DFT results

Formula  Symmetry  Theory  ΔH$_f$ [eV atom⁻¹]
Ca$_4$Zn$_2$Sb$_2$Te$_3$  No. 164  r²SCAN+rVV10  -1.30
Pd$_2$PtAl$_6$  No. 71  r²SCAN  -0.74